Within SOGGA, Pb₅SSe₃Te (space group I4mm) is found to have an E_form of -0.45 eV per atom.
CuIrBa₂ (space group R3m) (at 2 GPa) was studied in DFT-PBEsol, where its volume equals 30.7 Å3/atom.
CaPbS₂ (space group R3̄m) was studied in PBEsol+D3, where its volume equals 24.1 Å3/atom.
Within PBEsol+SOC, CuPtPd₂ (space group P4/mmm) (on the lattice of Pd2PtAu) is found to have a density of states within about 0.2 eV of the Fermi energy of 1.403 states/eV per atom and a mean magnitude of the group velocity on the Fermi surface of 2.466 10⁵ m/s.
HgCdBe₂Se₄ (space group I4̄) was studied in DFT-PBEsol (remark: without LO-TO splitting), where its maximum zone-center phonon frequency (no LO-TO splitting) equals 502 cm-1.
Within DFT-PBEsol, ZnRb₂GeSe₄ (space group I4̄2m) is found to have a lowest optical-branch frequency at the BZ center (negative for an imaginary mode) of 53.17 cm-1.
Within DFT-HSE06, defect chalcopyrite Al₂CdTe₄ (space group I4̄) is found to have a calculated VBM–CBM gap of 2.53 eV.
Within HLE17, calcium magnesium oxide (CaMgO₂) (space group Pmmn) (+2.4% biaxial strain in the (001) plane) is found to have a calculated smallest valence-to-conduction band gap at the same k-point of 4.970 eV.
Within DFT-r2SCAN, TiCdLiNaO₄ (space group I4̄) is found to have an E_form of -2.33 eV per atom.
MnBaSO (space group P2₁/m) (-1% biaxial strain in the (010) plane) was studied in DFT-r2SCAN, where its largest normal-mode wavenumber at the simulation cell's Brillouin-zone center equals 633.3 cm-1, its highest spin magnetic moment among all atomic sites equals 3.864 Bohr magnetons, its ΔE vs. the undeformed cell equals 1.996 meV atom⁻¹ and its average in-plane stress (tensile positive) equals -1.618 GPa.
Ga₄C₃ (space group R3̄m) (-1.6% biaxial strain in the (0001) plane) was studied in DFT-HSE06, where its volume equals 12.0 Å3/atom.
Ag₂Au₂Ca₂Si₃Ge (space group C2) was studied in DFT-PBEsol, where its density of states within about 0.4 eV of the Fermi energy equals 0.291 states/eV per atom, its largest normal-mode wavenumber at the simulation cell's Brillouin-zone center equals 450.0 cm-1 and its CaAuAgGe₂–CaAuAgSi₂ mixing energy (I4̄m2 endmembers as reference) equals -0.115 meV atom⁻¹.
Within MACE-MPA-0 (machine-learned potential), NbCa₂O₃ (space group C2/m) is found to have a modulus of rigidity (Hill average) of 79.17 GPa, a VRH Young's modulus of 202.8 GPa, a stiffness matrix element C11 of 245.4 GPa, a stiffness matrix element C12 of 95.76 GPa, a stiffness matrix element C13 of 108.7 GPa and a stiffness matrix element C33 of 272.2 GPa.
Cu₇Te (space group Fm3̄m) (on the lattice of Pd7Te) was studied in HSE12, where its density of states within about 0.2 eV of the Fermi energy equals 0.312 states/eV per atom.
TiMg2 (space group P6/mmm) was studied in DFT-HSE06, where its lowest optical-branch frequency at the BZ center (negative for an imaginary mode) equals 43.43 cm-1.
Within WC, Mg₄Hg₂SeTe₅ (space group P3m1) (+0.8% uniaxial strain along [11-20]) is found to have a calculated VBM–CBM gap of 0.20 eV.